First-principles data

At the r2SCAN+U level, BeLiO₄V [I4̄, No. 82] shows a crystal density of 2.82 g/cc and an E_compound − E_competing phases of 12 meV per atom.